DFT results

Formula; Space group; Method; E_form [eV atom⁻¹]
Mn3Rh4Zn; Pmmm; r2SCAN; -0.44